Calculated properties

K4Sr4AsPBi2 in I4mm / HSE06 hybrid DFT / computed E<sub>g</sub>: 1.3 eV
tetragonal SrC<sub>2</sub>, under biaxial strain of -4.5% in the (001) plane, other dimensions fixed / r2SCAN meta-GGA / strain energy: 34.83 meV atom⁻¹ / average in-plane stress (tensile positive): -7.274 GPa
SbF3 in Cmcm / r²SCAN+D3(BJ) / lowest ω<sub>opt</sub>(Γ) (< 0 if imaginary): -169.7 cm^-1
HfSSe in P2<sub>1</sub>/m, monoclinic / rVV10 (remark: without LO-TO splitting) / highest-frequency Γ mode without LO–TO splitting: 298 cm^-1